Formula; Space group; System; Method; Remark; Work function Φ [eV]
Mo2WNb2S10; -; Fe(Mo) defect (site 2 of 2) in a sheet, 1/4 substitution; rev-vdW-DF2; -; 6.00
monoclinic TaHfS3Se; Pm; sheet, number of layers: 2; TM; doubtful; 5.15
Fe4Ge; I4/m; (110) surface, 8.7 Å film; PBEsol; -; 4.42
tetragonal GaCuSrSi2; I-4m2; (100) facet, 6.4 Å thick film; HSE06; doubtful; 3.92
monoclinic Nb2Se; C2/m; (100) facet, 6.9 Å thick film; vdW-DF-cx; -; 3.65
TlOsOCl4; -; P(O) defect in a sheet, 1/4 substitution; HSE06; -; 6.63
orthorhombic CrNb5; Cmmm; (010) facet, 20.0 Å thick film; HSE06; doubtful: the k-mesh, or the interpolation on it, may be too coarse; 4.65
monoclinic CrP4; C2/c; (001) facet, 7.9 Å thick film; r2SCAN; doubtful; 4.98
TaS2; -; Br(S) defect in a sheet, 1/24 substitution; HISS; -; 5.38
IrNi; I41/amd; (100) surface, 3.6 Å film; TM; -; 5.32
Fe3PtNi2; -; (110) film, about 7 Å thick (on the ordered crystal's own axes), with W for the outermost Fe; PBEsol; -; 4.86
Rh3MgCa2; -; (10-10) film, about 10 Å thick, orientation given in the ordered crystal's axes, with lanthanum in place of the outermost calcium; r2SCAN; -; 2.70